Calculated properties

## C_O+H near the a-SiO<sub>2</sub>/a-InGaZnO<sub>4</sub> interface (model 2), 3.4 Å into the amorphous InGaZnO4 from interface 2
TASK results
remark: one site in one model; a metastable level in HSE06; the glass itself may hold the carrier; the passivant doesn't stay bonded at the defect; includes a wider rearrangement of the stack; an unsure charge correction; its depth differs with its charge; the same calculation in HSE06 missed its lab check
E(+7/+5) − E<sub>V</sub>, with E<sub>V</sub> of amorphous InGaZnO<sub>4</sub>: 1.65 eV
E(+5/+3) − E<sub>V</sub>, with E<sub>V</sub> of amorphous InGaZnO<sub>4</sub>: 1.79 eV